Task: estimate the ωB97M-V/SMD//B3LYP-D4 with no outer waters result for aqueous [Fe(C10H13N2O8)(H2O)] (distorted octahedral, sextet, ligand bound by 2 amine N and 3 carboxyl O, protonated at carboxyl O; ligand, in any protonation state: ethylenediaminetetraacetate).
Answer: Fe IAO atomic charge 1.85 e, intrinsic atomic orbital charge on the ethylenediaminetetraacetate ligand -1.93 e, net IAO charge on the coordinated water molecule 0.08 e, intrinsic atomic orbital (IAO) charge of the most positive hydrogen 0.441 e and spin population ρ_s(Fe) 4.27